We ran revTPSS on Hf4ZrN5 (R-3m, No. 166) and found that its density of states within about 0.2 eV of the Fermi level is 0.312 states/eV per atom.
When In2GaAl5N8 (P3m1) is calculated with LAK, the mean electron mass is 0.33 electron masses.